Q: What does DFT (PBEsol) give for CaAl2Se4 (space group I422, no. 97)?
A: The arithmetic mean of the Voigt and Reuss shear moduli is 21.30 GPa, the Hill Young's modulus EH is 53.83 GPa, the elastic stiffness constant C11 is 49.35 GPa, the elastic stiffness constant C12 is 30.27 GPa and the elastic stiffness constant C13 is 19.65 GPa.

Q: What does DFT (PBEsol) give for CdZn2S3 (space group Cmc2_1, no. 36)?
A: The arithmetic mean of the Voigt and Reuss shear moduli is 27.06 GPa, the Hill Young's modulus EH is 72.21 GPa, the Poisson's ratio (Voigt–Reuss–Hill average) is 0.334, the aggregate compressional wave velocity VP is 4.919 km/s, the polycrystalline transverse sound velocity is 2.455 km/s and the θD from the mean sound velocity is 297.6 K.

Task: estimate the SevenNet-l3i5 (machine-learned potential) result for Sc2SiGeO7 (space group Imma, no. 74).
Answer: arithmetic mean of the Voigt and Reuss shear moduli 122.6 GPa, Hill Young's modulus EH 311.7 GPa, highest Gamma-point phonon wavenumber of the calculated cell 816.9 1/cm, Poisson's ratio (Voigt–Reuss–Hill average) 0.272, aggregate compressional wave velocity VP 9.209 km/s and polycrystalline transverse sound velocity 5.157 km/s

Q: What does MACE-MPA-0 (machine-learned potential) give for Sc4InAl2N7 (space group R-3m, no. 166)?
A: The arithmetic mean of the Voigt and Reuss shear moduli is 118.1 GPa, the Hill Young's modulus EH is 296.1 GPa, the elastic stiffness constant C11 is 392.7 GPa, the elastic stiffness constant C12 is 142.8 GPa, the elastic stiffness constant C13 is 87.90 GPa and the elastic stiffness constant C33 is 385.1 GPa.

Q: What does hybrid DFT (HSE06) give for ordered Sr0.5Ca0.5AsP2 (space group P1, no. 1)?
A: The arithmetic mean of the Voigt and Reuss shear moduli is 28.64 GPa, the Hill Young's modulus EH is 71.95 GPa, the CaAsP2–SrAsP2 mixing energy (P-1 endmembers as reference) is 6.589 meV per atom, the Poisson's ratio (Voigt–Reuss–Hill average) is 0.256, the aggregate compressional wave velocity VP is 4.860 km/s and the polycrystalline transverse sound velocity is 2.783 km/s.

Task: estimate the MACE-MPA-0 (machine-learned potential) result for ordered PdNiSn0.75Ge0.25 (space group Cm, no. 8).
Answer: arithmetic mean of the Voigt and Reuss shear moduli 30.37 GPa, Hill Young's modulus EH 83.99 GPa, highest Gamma-point phonon wavenumber of the calculated cell 235.1 1/cm, PdNiSn–PdNiGe mixing energy (P21/m endmembers as reference) 23.99 meV per atom, Poisson's ratio (Voigt–Reuss–Hill average) 0.383 and aggregate compressional wave velocity VP 4.058 km/s

Q: What does PET-OMat-S (machine-learned potential) give for FePtNi2 (space group I4/mmm, no. 139)?
A: The arithmetic mean of the Voigt and Reuss shear moduli is 101.8 GPa, the Hill Young's modulus EH is 256.7 GPa, the elastic stiffness constant C11 is 246.5 GPa, the elastic stiffness constant C12 is 138.4 GPa, the elastic stiffness constant C13 is 140.0 GPa and the elastic stiffness constant C33 is 281.1 GPa.

Q: What does PET-OMAD-S (machine-learned potential) give for Ba2AgIn2 (space group C2/m)?
A: The arithmetic mean of the Voigt and Reuss shear moduli is 13.84 GPa, the Hill Young's modulus EH is 36.07 GPa, the Poisson's ratio (Voigt–Reuss–Hill average) is 0.303, the aggregate compressional wave velocity VP is 2.753 km/s, the polycrystalline transverse sound velocity is 1.463 km/s and the θD from the mean sound velocity is 154.2 K.

Q: What does PET-OMat-S (machine-learned potential) give for Sc2CoAl4Ge2 (space group I4/mmm)?
A: The arithmetic mean of the Voigt and Reuss shear moduli is 60.24 GPa, the Hill Young's modulus EH is 148.2 GPa, the elastic stiffness constant C11 is 174.5 GPa, the elastic stiffness constant C12 is 46.10 GPa, the elastic stiffness constant C13 is 47.84 GPa and the elastic stiffness constant C33 is 191.2 GPa.

Task: estimate the MEAM (force field) result for V2Ni13 (space group P-1, no. 2).
Answer: arithmetic mean of the Voigt and Reuss shear moduli 92.90 GPa, Hill Young's modulus EH 239.2 GPa, Poisson's ratio (Voigt–Reuss–Hill average) 0.287, aggregate compressional wave velocity VP 6.128 km/s, polycrystalline transverse sound velocity 3.348 km/s and θD from the mean sound velocity 491.7 K

Q: What does DFT (PBEsol) give for In2GaPSb2 (space group I-4m2, no. 119)?
A: The arithmetic mean of the Voigt and Reuss shear moduli is 26.20 GPa, the Hill Young's modulus EH is 67.30 GPa, the elastic stiffness constant C11 is 91.36 GPa, the elastic stiffness constant C12 is 24.98 GPa, the elastic stiffness constant C13 is 39.84 GPa and the elastic stiffness constant C33 is 76.07 GPa.

Q: What does PET-MAD-S 1.6 (machine-learned potential) give for Zr3TaSi2 (space group Fmm2, no. 42)?
A: The arithmetic mean of the Voigt and Reuss shear moduli is 83.55 GPa, the Hill Young's modulus EH is 207.0 GPa, the Poisson's ratio (Voigt–Reuss–Hill average) is 0.239, the aggregate compressional wave velocity VP is 5.634 km/s, the polycrystalline transverse sound velocity is 3.300 km/s and the θD from the mean sound velocity is 412.4 K.

Q: What does PET-OMat-S (machine-learned potential) give for LaScNi4 (space group P6/mmm, no. 191)?
A: The arithmetic mean of the Voigt and Reuss shear moduli is 23.23 GPa, the Hill Young's modulus EH is 64.53 GPa, the elastic stiffness constant C11 is 151.4 GPa, the elastic stiffness constant C12 is 103.4 GPa, the elastic stiffness constant C13 is 76.72 GPa and the elastic stiffness constant C33 is 98.39 GPa.

Q: What does MACE-MPA-0 (machine-learned potential) give for TiNb3Co8Al4 (space group Pm-3m)?
A: The arithmetic mean of the Voigt and Reuss shear moduli is 72.97 GPa, the Hill Young's modulus EH is 196.2 GPa, the highest Gamma-point phonon wavenumber of the calculated cell is 344.4 1/cm, the TiCo2Al–NbCo2Al mixing energy (Fm-3m endmembers as reference) is -4.021 meV per atom, the Poisson's ratio (Voigt–Reuss–Hill average) is 0.345 and the aggregate compressional wave velocity VP is 6.485 km/s.

Task: estimate the SevenNet-0 (machine-learned potential) result for Cs2Sn2O3 (space group R-3m, no. 166).
Answer: arithmetic mean of the Voigt and Reuss shear moduli 11.93 GPa, Hill Young's modulus EH 29.16 GPa, elastic stiffness constant C11 58.83 GPa, elastic stiffness constant C12 15.01 GPa, elastic stiffness constant C13 2.14 GPa and elastic stiffness constant C33 22.88 GPa

Q: What does PET-OMat-S (machine-learned potential) give for Zr4NiGe (space group I422)?
A: The arithmetic mean of the Voigt and Reuss shear moduli is 34.07 GPa, the Hill Young's modulus EH is 92.31 GPa, the elastic stiffness constant C11 is 153.7 GPa, the elastic stiffness constant C12 is 95.44 GPa, the elastic stiffness constant C13 is 81.36 GPa and the elastic stiffness constant C33 is 135.2 GPa.

Task: estimate the MACE-MPA-0 (machine-learned potential) result for ZrTa2AlC4 (space group P1, no. 1).
Answer: arithmetic mean of the Voigt and Reuss shear moduli 157.0 GPa, Hill Young's modulus EH 397.4 GPa, highest Gamma-point phonon wavenumber of the calculated cell 715.4 1/cm, Poisson's ratio (Voigt–Reuss–Hill average) 0.266, aggregate compressional wave velocity VP 7.161 km/s and polycrystalline transverse sound velocity 4.046 km/s

Task: estimate the DFT (PBEsol) result for NaTiAlTaO6 (space group R3, no. 146).
Answer: arithmetic mean of the Voigt and Reuss shear moduli 70.16 GPa, Hill Young's modulus EH 178.4 GPa, largest single-site spin moment (m_max) 0.554 μB, NaAl2TaO6–NaTi2TaO6 mixing energy (R-3 endmembers as reference) 20.14 meV per atom, Poisson's ratio (Voigt–Reuss–Hill average) 0.271 and aggregate compressional wave velocity VP 6.428 km/s

Q: What does SevenNet-0 (machine-learned potential) give for Si6CSn2Ge3 (space group C2, no. 5)?
A: The arithmetic mean of the Voigt and Reuss shear moduli is 24.70 GPa, the Hill Young's modulus EH is 66.63 GPa, the highest Gamma-point phonon wavenumber of the calculated cell is 570.7 1/cm, the Si6CGe5–Si6CSn5 mixing energy (C2 endmembers as reference) is 3.298 meV per atom, the Poisson's ratio (Voigt–Reuss–Hill average) is 0.349 and the aggregate compressional wave velocity VP is 5.029 km/s.

Task: estimate the PET-OMAD-S (machine-learned potential) result for Cu4Pt4Au (space group Imm2, no. 44).
Answer: arithmetic mean of the Voigt and Reuss shear moduli 52.78 GPa, Hill Young's modulus EH 145.4 GPa, highest Gamma-point phonon wavenumber of the calculated cell 216.2 1/cm, Pt8Au–Cu8Au mixing energy (Immm endmembers as reference) -95.10 meV per atom, Poisson's ratio (Voigt–Reuss–Hill average) 0.378 and aggregate compressional wave velocity VP 4.027 km/s

Task: estimate the DFT (PBEsol) result for KInCl3 (space group R-3, no. 148).
Answer: arithmetic mean of the Voigt and Reuss shear moduli 5.86 GPa, Hill Young's modulus EH 15.92 GPa, elastic stiffness constant C11 32.09 GPa and elastic stiffness constant C12 18.41 GPa

Task: estimate the PET-OMat-S (machine-learned potential) result for Nb4NiPt3Si8 (space group I-42m, no. 121).
Answer: arithmetic mean of the Voigt and Reuss shear moduli 74.97 GPa, Hill Young's modulus EH 194.5 GPa, highest Gamma-point phonon wavenumber of the calculated cell 353.6 1/cm, NbNiSi2–NbPtSi2 mixing energy (P4/nmm endmembers as reference) -5.122 meV per atom, Poisson's ratio (Voigt–Reuss–Hill average) 0.297 and aggregate compressional wave velocity VP 5.540 km/s

Task: estimate the PET-OMat-S (machine-learned potential) result for ordered Co4Zn0.5Cd0.5Si3 (space group R3, no. 146).
Answer: arithmetic mean of the Voigt and Reuss shear moduli 79.06 GPa, Hill Young's modulus EH 207.2 GPa, elastic stiffness constant C11 294.4 GPa, elastic stiffness constant C12 133.3 GPa, elastic stiffness constant C13 126.0 GPa and elastic stiffness constant C33 278.1 GPa

Q: What does PET-MAD-S 1.6+D3(BJ) (machine-learned potential) give for ordered InTe0.75S0.25 (space group Pm, no. 6) (remark: doubtful: it relaxed to a cell whose proportions differ from the given one's by over 8%)?
A: The arithmetic mean of the Voigt and Reuss shear moduli is 17.76 GPa, the Hill Young's modulus EH is 44.06 GPa, the highest Gamma-point phonon wavenumber of the calculated cell is 281.3 1/cm, the Poisson's ratio (Voigt–Reuss–Hill average) is 0.240, the aggregate compressional wave velocity VP is 2.905 km/s and the polycrystalline transverse sound velocity is 1.699 km/s.